Simulation summary

Task: estimate the SCAN result for Sn_Si[0] (site 3 of 3) in ordered Sn₀.₂₅Si₀.₂₅Ge₀.₅ (space group Pmm2, orthorhombic) (32 atoms/cell) (remark: doubtful: the k-points may have missed a band edge, or a crossing of bands).
Answer: computed electronic gap between occupied and empty levels 0.000 eV

Task: estimate the DFT-PBEsol result for Si_P in CoPSe (space group P2₁/c, monoclinic) (1/8 substitution).
Answer: computed electronic gap between occupied and empty levels 0.000 eV

Q: What does r2SCAN0 give for SnCu₂MgTe₄ (space group I4̄2m, tetragonal)?
A: The computed electronic gap between occupied and empty levels is 1.635 eV.

Task: estimate the DFT (LDA) result for V_Si[0] (site 3 of 5) in GeSi₂ (space group P4̄m2, tetragonal) (48 atoms/cell).
Answer: computed electronic gap between occupied and empty levels 0.000 eV

Task: estimate the DFT-HSE06 result for vanadium on the zirconium site (site 2 of 2) in Bi₂Ni₄Zr₃Sb₂ (space group Fmm2, orthorhombic) (1/9 substitution).
Answer: computed electronic gap between occupied and empty levels 0.000 eV, total spin moment per cell 1 Bohr magnetons and largest single-site spin moment (m_max) 1.986 Bohr magnetons

Q: What does DFT-PBEsol give for As_S (next to 1 Sb) in Cu₂Ba₃Rb₂Sb₂S₁₀ (space group P1̄, triclinic) (1/20 substitution)?
A: The computed electronic gap between occupied and empty levels is 0.000 eV.

Q: What does optB88-vdW give for GaIn₇P₇Sb (space group Cm, monoclinic) (remark: doubtful: the k-points may have missed a band edge, or a crossing of bands)?
A: The computed electronic gap between occupied and empty levels is 0.023 eV.

Q: What does DFT (LDA) give for C_N (site 2 of 2) in B₅N₄P (space group I4̄m2, tetragonal) (12.5% C substitution)?
A: The computed electronic gap between occupied and empty levels is 0.000 eV.

Task: estimate the optB86b-vdW result for Cl_Te in AgSbTe₂ (space group Fd3̄m, cubic) (12.5% Cl substitution).
Answer: computed electronic gap between occupied and empty levels 0.000 eV

Q: What does r2SCANh give for vanadium on the yttrium site in Y₂CaO₄ (space group Fd3̄m, cubic) (1/16 substitution)?
A: The computed electronic gap between occupied and empty levels is 2.506 eV, the total spin moment per cell is 2 Bohr magnetons and the largest single-site spin moment (m_max) is 1.698 Bohr magnetons.

Q: What does DFT-PBEsol give for a neutral Ni-on-Se antisite in a sheet of Ni5SiSe2 (32-atom cell) (remark: doubtful: the moment doesn't fit the electron count, so bands are partly filled on this k-mesh)?
A: The computed electronic gap between occupied and empty levels is 0.000 eV.

Task: estimate the DFT-r2SCAN result for a neutral Te vacancy (site 1 of 4) in Sn2Ge3SeTe4 (space group Cm) (30-atom cell).
Answer: computed electronic gap between occupied and empty levels 0.000 eV